DFT results

r²SCAN with spin–orbit coupling run on MgNbO9Ra3Ta (P3m1, #156) finished: electronic band gap at the r2SCAN+SOC level = 3.49 eV
r²SCAN with spin–orbit coupling run on NH4F·NH3 (Pca21, #29) finished: electronic band gap at the r2SCAN+SOC level = 5.42 eV
r²SCAN with spin–orbit coupling run on Cl12RhSbTl4 (P4/mmm, #123) finished: electronic band gap at the r2SCAN+SOC level = 0.47 eV
r²SCAN with spin–orbit coupling run on C20H22Ag2F12O4S4 (P-1, #2) finished: electronic band gap at the r2SCAN+SOC level = 2.77 eV
r²SCAN with spin–orbit coupling run on O12S3Y2 (R-3c, #167) finished: electronic band gap at the r2SCAN+SOC level = 6.58 eV
r²SCAN with spin–orbit coupling run on O7P2Sn (P21/c, #14) finished: electronic band gap at the r2SCAN+SOC level = 5.06 eV
r²SCAN with spin–orbit coupling run on Cl8Hg2NaTl (P-1, #2) finished: electronic band gap at the r2SCAN+SOC level = 2.11 eV
r²SCAN with spin–orbit coupling run on O6SnTa2 (C2/m, #12) finished: electronic band gap at the r2SCAN+SOC level = 2.47 eV
r²SCAN with spin–orbit coupling run on AgS8Y5 (I-4, #82) finished: electronic band gap at the r2SCAN+SOC level = 1.97 eV
r²SCAN with spin–orbit coupling run on weberite-type Ca2O7Sb2 finished: electronic band gap at the r2SCAN+SOC level = 2.74 eV; vs lab value: band gap = 4.02 eV
r²SCAN with spin–orbit coupling run on LaRhSe3 (Pnma, #62) finished: electronic band gap at the r2SCAN+SOC level = 0.34 eV
r²SCAN with spin–orbit coupling run on BiBr6InSn (P-31c, #163) finished: electronic band gap at the r2SCAN+SOC level = 0.92 eV
r²SCAN with spin–orbit coupling run on Ga2O4Sr (I-42d, #122) finished: electronic band gap at the r2SCAN+SOC level = 3.51 eV; vs lab value: Ga2O4Sr (phase not stated): optical gap = 4.7 eV (optical absorption)
r²SCAN with spin–orbit coupling run on AuLaSnTe3 (P21/m, #11) finished: electronic band gap at the r2SCAN+SOC level = 0.57 eV
r²SCAN with spin–orbit coupling run on In2S4Sn (Cmcm, #63) finished: electronic band gap at the r2SCAN+SOC level = 0.33 eV
r²SCAN with spin–orbit coupling run on Au2CaF8 (Pnnm, #58) finished: electronic band gap at the r2SCAN+SOC level = 2.84 eV
r²SCAN with spin–orbit coupling run on AgAuS4 (P2/c, #13) finished: electronic band gap at the r2SCAN+SOC level = 0.53 eV
r²SCAN with spin–orbit coupling run on Br6LiRb2Sc (Fm-3m, #225) finished: electronic band gap at the r2SCAN+SOC level = 3.28 eV
r²SCAN with spin–orbit coupling run on C14H14O3P2S (P-1, #2) finished: electronic band gap at the r2SCAN+SOC level = 3.46 eV
r²SCAN with spin–orbit coupling run on AgAlMg2Te4 (I-42m, #121) finished: electronic band gap at the r2SCAN+SOC level = 2.16 eV
r²SCAN with spin–orbit coupling run on AtGaGe (Cmcm, #63) finished: electronic band gap at the r2SCAN+SOC level = 0.06 eV
r²SCAN with spin–orbit coupling run on Nb3O24Y11 (P1, #1) finished: electronic band gap at the r2SCAN+SOC level = 3.73 eV
r²SCAN with spin–orbit coupling run on tetragonal Br5PbTl3 finished: electronic band gap at the r2SCAN+SOC level = 2.52 eV
r²SCAN with spin–orbit coupling run on Tl2CuSbS4 (I-4) finished: electronic band gap at the r2SCAN+SOC level = 0.87 eV